compound; space group; theory; m_h* (harmonic average over directions) [mₑ]; highest phonon frequency at q = 0 for the cell used in the calculation [cm^-1]; mixing energy relative to SiO2 and CO2 in the P41212 structure [meV atom⁻¹]
SiCO4; C222_1, no. 20; r2SCAN; 1.940; 1223; 13.45